DFT results

| Formula | Case | Theory | Nearest-neighbour La–As distance, charge state 0 [Å] | off-center distance of the La dopant, charge state 0 [Å] |
|---|---|---|---|---|
| luzonite-type Ga₃AlAs₄ | La(Ga) center, atomically ordered alloy | DD-RSH-CAM | 2.82 | 0.36 |